Simulation summary

[r2SCAN molecular dynamics] Si0.5Ge0.5(100), with OH on each dimer's Si and H on its Ge, on alternate sides of the row, recoil ejection of H from the surface, kick along the outward normal to the H atom, which has 1 H-O bond to the surface and is outermost, 1.22 nm² cell at 0 K (remark: not checked against measurements): outward kinetic energy left to the H once it has escaped (estimated after a recoil of 5.239 eV) = 0.13 eV, outward kinetic energy left to the H once it has escaped (estimated after a recoil of 6.508 eV) = 1.63 eV